When Mn_Rh in RhBiS2 (#166) (25% Mn-doped) is calculated with HISS (remark: doubtful), the M_tot per cell is 3.904 μB.
When Hg_S^0 (next to 3 Cd and 1 Hg) in Cd7HgS2Se6 (#156) (32 atoms per supercell) is calculated with WC, the M_tot per cell is 0.000 μB and the maximum spin magnetic moment on a single atom is 0.000 μB.
When B substituting for Zn in monoclinic ZnWO4 (1 in 4) is calculated with vdW-DF-C09, the M_tot per cell is 1 μB and the maximum spin magnetic moment on a single atom is 0.684 μB.
When a neutral F vacancy (site 1 of 3) in K3Ni2F7 (I4/mmm) (24-atom cell) is calculated with r²SCAN (remark: not the ground state), the M_tot per cell is 7 μB and the maximum spin magnetic moment on a single atom is 1.766 μB.
We ran HSE06 on V_P^0 (site 3 of 6) in In6AlP6Sb (#160) (42 atoms per supercell) (remark: doubtful) and found that its M_tot per cell is 0.500 μB and its maximum spin magnetic moment on a single atom is 0.076 μB.
We ran HSE06 on S_N (next to 3 Hf and 3 Zr) in Hf2Zr2VN5 (#166) (1 out of 20) and found that its M_tot per cell is 9.741 μB and its maximum spin magnetic moment on a single atom is 2.154 μB.
When Al_Ge (site 2 of 2) in SnGe3O8 (#5) (1 out of 6) is calculated with PBEsol, the M_tot per cell is 1 μB and the maximum spin magnetic moment on a single atom is 0.184 μB.
We ran PBEsol on S_i^0 in BeY3CrS7 (#173) (24 atoms per supercell) (remark: not the ground state) and found that its M_tot per cell is 6 μB and its maximum spin magnetic moment on a single atom is 2.620 μB.
When a neutral As vacancy (site 3 of 6) in In5AlAs6 (Pm) (24-atom cell) is calculated with r²SCAN (remark: doubtful), the M_tot per cell is 0.427 μB and the maximum spin magnetic moment on a single atom is 0.049 μB.
We ran vdW-DF2 on a neutral Al-on-Ti antisite in TiAl2Cl8 (C2/c) (44-atom cell) and found that its M_tot per cell is 7 μB and its maximum spin magnetic moment on a single atom is 1.787 μB.
We ran PBEsol on a neutral Ni vacancy (site 4 of 4) in RhCoNi4Al6 (Pmm2) (24-atom cell) (remark: doubtful) and found that its M_tot per cell is 0.645 μB.
When V_Zn^0 (site 6 of 7) in Zn7S2Se5 (#8) (42 atoms per supercell) is calculated with WC (remark: doubtful: the moment doesn't fit the electron count, so bands are partly filled on this k-mesh), the M_tot per cell is 0.860 μB and the maximum spin magnetic moment on a single atom is 0.172 μB.
When V_Cs^0 in Cs2MgCrH6 (#164) (30 atoms per supercell) is calculated with PBEsol, the M_tot per cell is 7 μB and the maximum spin magnetic moment on a single atom is 2.236 μB.
We ran SOGGA on Os substituting for Ru in CaRuO4 (I41/amd) (1 in 8) and found that its M_tot per cell is 0.002 μB and its maximum spin magnetic moment on a single atom is 0.995 μB.
When a neutral Cs vacancy in CsGaBr4 (Pnma) (24-atom cell) is calculated with r²SCAN (remark: doubtful), the M_tot per cell is 0.340 μB and the maximum spin magnetic moment on a single atom is 0.105 μB.
We ran vdW-DF2 on V_Al^0 (site 3 of 3) in Al3B5N5P3 (#8) (32 atoms per supercell) (remark: doubtful: the moment doesn't fit the electron count, so bands are partly filled on this k-mesh) and found that its M_tot per cell is 0.895 μB and its maximum spin magnetic moment on a single atom is 0.251 μB.
We ran DSH on Cu substituting for B in c-BP (6.25% Cu) (remark: doubtful) and found that its M_tot per cell is 0.250 μB and its maximum spin magnetic moment on a single atom is 0.033 μB.
We ran PBEsol on P_O (next to 3 Sc and 1 Zn) in ScZnGaO4 (#160) (1 out of 16) and found that its M_tot per cell is 1 μB and its maximum spin magnetic moment on a single atom is 0.282 μB.
When Cr_Sn in 2H-tin(IV) sulfide (#164) (1 out of 9) is calculated with LDA+U (remark: doubtful: the moment doesn't fit the electron count, so bands are partly filled on this k-mesh), the M_tot per cell is 2.964 μB and the maximum spin magnetic moment on a single atom is 3.122 μB.
When P_Al^0 in Ga2AlBP4 (#156) (32 atoms per supercell) is calculated with mBEEF (remark: doubtful), the M_tot per cell is 0.223 μB and the maximum spin magnetic moment on a single atom is 0.043 μB.
We ran BEEF-vdW on Y_Ca in CaC2N2S2 (#15) (25% Y-doped) (remark: doubtful) and found that its M_tot per cell is 0.999 μB.
When a neutral H interstitial in Cu2Cr3SbSe8 (R-3m) (28-atom cell) is calculated with HSE06, the M_tot per cell is 16.99 μB and the maximum spin magnetic moment on a single atom is 3.021 μB.
We ran vdW-DF-cx on Bi substituting for Pb in BaCaPb (Pnma) (1 in 8) (remark: doubtful) and found that its M_tot per cell is 0.006 μB and its maximum spin magnetic moment on a single atom is 0.001 μB.
We ran mBEEF on Sr_K in KAuH3 (#139) (1 out of 8) (remark: doubtful) and found that its M_tot per cell is 0.408 μB and its maximum spin magnetic moment on a single atom is 0.020 μB.